Computed values

r2SCAN+D3(BJ) gives Cd₂Sc₃InO₈ in R-3m (-2.4% (0001) biaxial strain) a lowest optical phonon at the zone centre (negative if imaginary) of 102.9 cm⁻¹, a mean electronic relative permittivity of 4.191, a long-wavelength refractive index (mean over directions) of 2.047 and a birefringence (extraordinary less ordinary index) of 0.049.
PBEsol predicts that NbTaV in Imma (shear strain of +1.5% between the [100] and [001] directions) has a lowest optical phonon at the zone centre (negative if imaginary) of 93.34 cm⁻¹.
HSE06 predicts that HfFeGa₅ in P4/mmm (-3.6% [100] uniaxial strain, lateral dimensions fixed) has a lowest optical phonon at the zone centre (negative if imaginary) of 101.7 cm⁻¹.
rVV10 predicts that Hf3SSe5 in P3m1 (at 2 GPa) has a lowest optical phonon at the zone centre (negative if imaginary) of 23.55 cm⁻¹.
PBEsol predicts that MgCdZn2O4 in R3m has a lowest optical phonon at the zone centre (negative if imaginary) of 40.70 cm⁻¹, a mean lattice thermal conductivity at 300 K of 13.09 W/(m K), a lattice thermal conductivity across the c axis at 300 K of 16.89 W/(m K) and a mean lattice thermal conductivity at 300 K with a single isotope of each element of 13.93 W/(m K).
PET-MAD-S 1.6+D3(BJ) (machine-learned potential) predicts that Te₂O₃F₂ in P-1 ((001) in-plane biaxial strain of +2%, no out-of-plane cell relaxation) has a lowest optical phonon at the zone centre (negative if imaginary) of 74.08 cm⁻¹.
HSE06 gives Mg₂Cd₂S₃Te in Cmmm a lowest optical phonon at the zone centre (negative if imaginary) of -28.13 cm⁻¹.
PBEsol gives CaZn₄Se₄Te in Imm2 (shear strain of +4.5% between the [100] and [010] directions) a lowest optical phonon at the zone centre (negative if imaginary) of 20.81 cm⁻¹.
r2SCAN gives MgHg₂Zn₃Te₆ in P3m1 (under uniaxial strain of -3.6% in the [0001] direction) a lowest optical phonon at the zone centre (negative if imaginary) of 15.17 cm⁻¹.
MACE-MPA-0 (machine-learned potential) predicts that NiCu2Sn2 in P-6m2 (+1.2% shear strain between [1-100] and [0001]) has a lowest optical phonon at the zone centre (negative if imaginary) of 68.58 cm⁻¹.
PBEsol gives Ag₃NbS₃Se in R3m a lowest optical phonon at the zone centre (negative if imaginary) of 48.58 cm⁻¹, a mean electronic relative permittivity of 5.557, a mean lattice thermal conductivity at 300 K of 3.359 W/(m K), a lattice thermal conductivity across the c axis at 300 K of 3.264 W/(m K), a lattice thermal conductivity along the c axis at 300 K of 3.551 W/(m K) and a mean lattice thermal conductivity at 300 K with a single isotope of each element of 3.373 W/(m K).
r2SCAN gives RbMgAgTe₂ in I-4m2 a lowest optical phonon at the zone centre (negative if imaginary) of 44.73 cm⁻¹, a mean electronic relative permittivity of 5.391 and a long-wavelength refractive index (mean over directions) of 2.322.
PBEsol predicts that K₂LuTlI₆ in R3 has a lowest optical phonon at the zone centre (negative if imaginary) of 27.74 cm⁻¹, a mean electronic relative permittivity of 3.980, a long-wavelength refractive index (mean over directions) of 1.995 and a birefringence (extraordinary less ordinary index) of 0.002.
PBEsol predicts that Zn₅Ag in P4/mmm has a lowest optical phonon at the zone centre (negative if imaginary) of 49.77 cm⁻¹.
r2SCAN gives SrYZn₂Ga₂ in P-3m1 a lowest optical phonon at the zone centre (negative if imaginary) of 79.19 cm⁻¹.
PET-OMat-S (machine-learned potential) gives NiPt2Au9 in C2/m a lowest optical phonon at the zone centre (negative if imaginary) of 33.85 cm⁻¹.
PET-OMat-S (machine-learned potential) gives BaAgGaSn₂ in I4mm a lowest optical phonon at the zone centre (negative if imaginary) of 55.11 cm⁻¹.
PBEsol predicts that In₂Ga₂P₃As in R3m has a lowest optical phonon at the zone centre (negative if imaginary) of 45.06 cm⁻¹, a mean lattice thermal conductivity at 300 K of 26.92 W/(m K), a lattice thermal conductivity across the c axis at 300 K of 28.54 W/(m K) and a mean lattice thermal conductivity at 300 K with a single isotope of each element of 27.34 W/(m K).
r2SCAN predicts that RbMgH₂F in P4/mmm (under uniaxial strain of +0.75% in the [110] direction) has a lowest optical phonon at the zone centre (negative if imaginary) of 159.4 cm⁻¹, a mean electronic relative permittivity of 2.856 and a long-wavelength refractive index (mean over directions) of 1.690.
HSE06 predicts that CoAgTe₄ in P2/m (at 1 GPa) has a lowest optical phonon at the zone centre (negative if imaginary) of 62.03 cm⁻¹.
HSE06 predicts that CsBaF₃ in R3c has a lowest optical phonon at the zone centre (negative if imaginary) of 46.23 cm⁻¹.
PET-OMat-S (machine-learned potential) predicts that RuCuBi₂O₆ in R3 (remark: not the ground state) has a lowest optical phonon at the zone centre (negative if imaginary) of 84.54 cm⁻¹.
vdW-DF2 gives GaAl₃N₃P in Amm2 a lowest optical phonon at the zone centre (negative if imaginary) of 118.5 cm⁻¹.
PBEsol gives PbAg₂Se₂ in P-3m1 a lowest optical phonon at the zone centre (negative if imaginary) of 50.91 cm⁻¹.
PBEsol predicts that Cd₂Hg₂ZnS₅ in R3m (+0.75% (0001) biaxial strain) has a lowest optical phonon at the zone centre (negative if imaginary) of 21.70 cm⁻¹.
PET-OMAD-S+D3(BJ) (machine-learned potential) gives W₂Mo₂S₇Se in P3m1 (+1.5% (0001) biaxial strain) a lowest optical phonon at the zone centre (negative if imaginary) of 22.28 cm⁻¹.
MACE-MPA-0 (machine-learned potential) gives Ga2B4As3Sb3 in P3m1 a lowest optical phonon at the zone centre (negative if imaginary) of 41.10 cm⁻¹.
PBEsol gives RuCd2 in P4/mmm (on the lattice of RuIn2) a lowest optical phonon at the zone centre (negative if imaginary) of 69.49 cm⁻¹.
PBEsol gives TeO₂ in C2 (at 6 GPa) a lowest optical phonon at the zone centre (negative if imaginary) of 125.3 cm⁻¹, a mean lattice thermal conductivity at 300 K of 3.852 W/(m K) and a mean lattice thermal conductivity at 300 K with a single isotope of each element of 3.873 W/(m K). Experiment gives TeO2 (paratellurite, P41212) at ambient pressure a thermal conductivity of 3 W/(m K) (single crystal).
PBEsol gives Ag₃Pd in I4/mmm a lowest optical phonon at the zone centre (negative if imaginary) of 127.4 cm⁻¹.
PET-OMat-S (machine-learned potential) predicts that CaY₄Se₇ in Cm has a lowest optical phonon at the zone centre (negative if imaginary) of 37.89 cm⁻¹.
PBEsol gives Ta₂Mo₃IrAl₂ in P4mm a lowest optical phonon at the zone centre (negative if imaginary) of 59.56 cm⁻¹.